| Crystal | Space group | Case | Method | Single-grain lattice thermal conductivity κ$_{l}$ (a axis, 100 nm grain) [W/(m K)] | Single-grain lattice thermal conductivity κ$_{l}$ (b axis, 100 nm grain) [W/(m K)] | c-axis lattice thermal conductivity of a single 100 nm grain [W/(m K)] |
|---|---|---|---|---|---|---|
| orthorhombic SrLaCuS$_{3}$ | Pnma | at 300 K | r2SCAN | 1.6 | 2.2 | 1.4 |
| trigonal barium manganese niobate | P-3m1 | at 600 K | r2SCAN+U | 2.0 | 2.0 | 1.7 |
| tetragonal ZnAl$_{2}$GeN$_{4}$ | I-42m | at 600 K | r2SCAN | 18 | 18 | 12 |
| monoclinic Ca$_{2}$SnVO$_{6}$ | P2$_{1}$/c | at 600 K | r2SCAN+U | 2.9 | 2.9 | 3.0 |
| monoclinic Ca$_{2}$P$_{2}$S$_{6}$ | P2$_{1}$/c | at 600 K | r2SCAN | 0.74 | 0.74 | 0.70 |
| SnO2 | Pbcn | at 600 K | r2SCAN | 5.8 | 7.0 | 5.6 |
| CuScSnS4 | Imma | at 600 K | r2SCAN | 1.6 | 1.6 | 1.4 |
| tetragonal gallium nitride | P4$_{2}$/mnm | at 300 K | r2SCAN | 30 | 30 | 48 |